[r2SCAN] NiCuSb2 in No. 164 (remark: not checked against measurements): Sb s contribution to the projected density of states at the Fermi level = 9 %, Sb p contribution to the projected density of states at the Fermi level = 50 %
[PBEsol] perovskite phase of CaTiO3, (111) film at 0% biaxial strain, space group Pmn21 (remark: not checked against measurements): lowest zone-center optical phonon frequency of the 20-atom cell without LO-TO splitting = 83 1/cm, max. optical phonon freq. at Γ (20-atom cell, no NAC) = 796 1/cm
[HSE06] GaN (gallium(III) nitride), interstitial O, most favourable atomic arrangement for each defect charge (remark: not checked against measurements): minimum principal component of the elastic dipole tensor, charge state -2, Fermi level at the valence band maximum (positive for expansion) = 11.1 eV, intermediate principal component of the defect elastic dipole in charge state -2, Fermi energy at the valence-band maximum, positive for a defect that expands the host = 11.1 eV, elastic dipole tensor, max. principal value (q = -2, EF at VBM, > 0 for expansion) = 17.5 eV
[optB88-vdW//rev-vdW-DF2] reaction Ti(CH3CH(CH3)O)2(NH3)* → Ti(CH3CH(CH3)O)(NH3)* + CH3CH(CH3)O* on N/Ti-terminated TiN(100) (remark: this method puts whole depositions too far uphill): reaction energy relative to isolated adsorbed species, without coadsorbate interactions = 1.47 eV